According to LAK on r2SCAN geometries, a Zn atom (neighbours O at 1.91, 1.95 and 2.01 Å; nearest metal Zn at 2.84 Å; 1.88 Å from the defect) at an O vacancy with one H 2.8 Å away (charge 0; as H on metal; the missing O was bonded to 1 Ga and 3 Zn; the metals nearest to the vacant site are Zn at 1.9 Å, In at 2.2 Å, Zn at 2.6 Å, Zn at 2.7 Å and Zn at 3.1 Å) in non-crystalline InGaZnO4 formed by cooling at 3 kelvin per picosecond (remark: a learned potential made the glass; it may ionize in a larger cell; this form is never the stable one in HSE06) has a net s spin on the atom (in its PAW sphere) of 0.054 electrons, a net p spin on the atom (in its PAW sphere) of 0.044 electrons and a net d spin on the atom (in its PAW sphere) of 0.000 electrons.